Calculations on an O atom (in C3H9O3Si; bonded to O and Si; accepting an H bond from O) of the adsorbed product of the step O-SiMe3* + O3 → O-SiMe2(OOOMe)* (earlier: SiMe3(NMe2) binds at O-H and loses NMe2 as HNMe2) on SiO<sub>2</sub>(101) (α-cristobalite, single SiOH: 4.9 nm⁻²) (coverage 0.61 per nm²) with r2SCAN ΔSCF on r2SCAN+rVV10 geometries (remark: its lab check passed, but had no case like this; the product may have lower forms; less sure, as electrons probably drifted into a level that the hole pulls down) yield a core-level O 1s binding energy (from the vacuum level of the adsorbate-free surface, calibrated to one measured line) of 538.98 eV, a core-level O 1s binding-energy shift (relative to the substrate's own line) of 1.01 eV and a final-state (screening) part of the O 1s shift (relative to the substrate's own line) of -0.60 eV.
Calculations on a surface O atom (bonded to Hf, and to Si of the adsorbate; accepting an H bond from O; level with the adsorbate-free surface's top heavy atom) beside the adsorbed product of the step O-H* + SiMe2(NMe2)2 → O-SiMe2(NMe2)* + HNMe2 on hydroxylated monoclinic HfO2(-111), with 2.3 terminal OH and 2.3 bridging OH per nm² (coverage 0.76 per nm²) with HSE06 ΔSCF on r2SCAN+rVV10 geometries (remark: its lab check passed, but had no case like this; the product may have lower forms) yield a core-level O 1s binding energy (from the vacuum level of the adsorbate-free surface, calibrated to one measured line) of 535.43 eV and a core-level O 1s binding-energy shift (relative to the substrate's own line) of 0.23 eV.
Calculations on a surface O atom (bonded to 3 Al, and to Zn of the adsorbate; 0.1 Å below the adsorbate-free surface's top heavy atom; one of 2 alike) beside reacted ZnMe2 (split into CH3Zn (on O) and CH3 (on Al)) on pristine α-Al<sub>2</sub>O<sub>3</sub>(0001) (coverage 0.73 per nm²) with PBEsol ΔSCF on r2SCAN+rVV10 geometries (remark: its lab check passed, but had no case like this; other products may be lower) yield a core-level O 1s binding energy (from the vacuum level of the adsorbate-free surface, calibrated to one measured line) of 535.56 eV and a core-level O 1s binding-energy shift (relative to the substrate's own line) of 0.10 eV.
Calculations on an O atom (in C10H14IrO4; bonded to C and Ir; one of 4 alike) of the adsorbed product of the step Si-H* + Ir(acac)3 → Si-Ir(acac)2* + Hacac on Si(100)-(2×1), with one H on each dimer atom (coverage 0.85 per nm²) with PBEsol ΔSCF on r2SCAN+rVV10 geometries (remark: its lab check passed, but had no case like this; the product may have lower forms; less sure, as electrons probably drifted into a level that the hole pulls down) yield a core-level O 1s binding energy (from the vacuum level of the adsorbate-free surface, calibrated to one measured line) of 536.93 eV.
With HSE06 ΔSCF on r2SCAN+rVV10 geometries, we obtain for a surface O atom (bonded to 3 Zr, and to C of the adsorbate; 0.9 Å below the adsorbate-free surface's top heavy atom) beside intact adsorbed HCOOH on hydroxylated monoclinic ZrO<sub>2</sub>(-111) surface (4.5 bridging OH/nm²) (coverage 0.75 per nm²) (remark: its lab check passed, but had no case like this; at best metastable, as a reacted form is lower; a bond of the surface opens) a core-level O 1s binding energy (from the vacuum level of the adsorbate-free surface, calibrated to one measured line) of 536.26 eV and a core-level O 1s binding-energy shift (relative to the substrate's own line) of 1.62 eV.
With HSE06 ΔSCF on r2SCAN+rVV10 geometries, we obtain for an O atom (bonded to H and C, and to Zn of the surface; donating an H bond to O) of intact adsorbed iPrOH on bare a-InGaZnO<sub>4</sub> (coverage 0.86 per nm²) (remark: its lab check passed, but had no case like this; one small patch, and a learned potential made the glass) a core-level O 1s binding energy (from the vacuum level of the adsorbate-free surface, calibrated to one measured line) of 538.74 eV and a core-level O 1s binding-energy shift (relative to the substrate's own line) of 2.69 eV.
With RPBE ΔSCF on r2SCAN+rVV10 geometries, we obtain for an O atom (bonded to 2 H, and to Mo of the surface) of intact adsorbed H2O on Mo(110)-(2×1) with 0.5 ML of O in threefold hollow sites (coverage 0.89 per nm²) a core-level O 1s binding energy (from the Fermi level, calibrated to one measured line) of 533.84 eV.
Calculations on an O atom (in OH; bonded to H, and to Si of the surface; accepting an H bond from N) of reacted H2O (split into OH (on Si) and H (on N)) on amorphous Si3N4 with 4.3 F and 4.3 NH per nm² (coverage 0.86 per nm²) with HSE06 ΔSCF on r2SCAN+rVV10 geometries (remark: its lab check passed, but had no case like this; one small patch, and a learned potential made the glass; the surface is metastable, as it has a lower form; other products may be lower) yield a core-level O 1s binding energy (from the vacuum level of the adsorbate-free surface, calibrated to one measured line) of 538.64 eV.